Simulation summary

* rutile TiO2 with 1 B for Ti and 1 interstitial H in 16 formula units, lowest arrangement found, stress-free, space group P1, the ideal rutile cell's axes a ≤ b: PBEsol on r2SCAN+rVV10 geometries (remark: not checked against measurements; the rutile cell can't hold a distortion that may lower it) ⟨Z*$_{aa}$⟩ of Ti 5.94 e, mean Born charge of titanium in the b direction 6.05 e, Born effective charge along c averaged over all Ti ions 7.22 e, ⟨Z*$_{aa}$⟩ of B 3.18 e, mean Born charge of boron in the b direction 1.50 e, Born effective charge along c averaged over all B ions 3.82 e
* perovskite CaTiO3 with 2 Pb for Ca in 8 formula units, one quasi-random cell, stress-free, space group P42mc, pseudocubic axes a ≤ b ≤ c: PBEsol on r2SCAN+rVV10 geometries (remark: not checked against measurements) ⟨Z*$_{aa}$⟩ of Ti 6.65 e, mean Born charge of titanium in the b direction 6.65 e, Born effective charge along c averaged over all Ti ions 5.77 e, ⟨Z*$_{aa}$⟩ of O -3.15 e, mean Born charge of oxygen in the b direction -3.15 e, Born effective charge along c averaged over all O ions -2.88 e